Computed values

formula & symmetry & case & method & result \\
\hline
hexagonal Cu$_{3}$Si (tricopper silicide) & P6$_{3}$/mmc & - & HSE12s & average DOS within approximately ±0.2 eV of the Fermi level 0.227 states/eV per atom \\
HfZrTiSe6 & P312 & at 2 GPa & rVV10 & average DOS within approximately ±0.2 eV of the Fermi level 0.198 states/eV per atom \\
tetragonal RhCr & P4/mmm & - & HSE12 & average DOS within approximately ±0.2 eV of the Fermi level 0.425 states/eV per atom; average Fermi velocity 7.856 10⁵ m/s; G$_{VRH}$ 179.5 GPa; VRH-averaged elastic modulus E 449.5 GPa; second-order elastic constant C$_{11}$ 658.4 GPa; second-order elastic constant C$_{12}$ 77.45 GPa \\
rhombohedral PtY$_{2}$Te & R3m & - & OFR2 & average DOS within approximately ±0.2 eV of the Fermi level 0.324 states/eV per atom; average Fermi velocity 3.273 10⁵ m/s \\
WPt2 & Immm & - & DFT-PBEsol & average DOS within approximately ±0.2 eV of the Fermi level 0.548 states/eV per atom; average Fermi velocity 5.702 10⁵ m/s \\
Li3MoSe3F3 & R3 & - & DFT-PBEsol & average DOS within approximately ±0.2 eV of the Fermi level 0.048 states/eV per atom \\
tetragonal Pb$_{3}$PtLa & I4mm & - & N12 & average DOS within approximately ±0.2 eV of the Fermi level 0.460 states/eV per atom \\
rhombohedral Ni$_{3}$IrLu$_{2}$ & R-3m & on the lattice of Sc2IrNi3 & LAK & average DOS within approximately ±0.2 eV of the Fermi level 0.806 states/eV per atom \\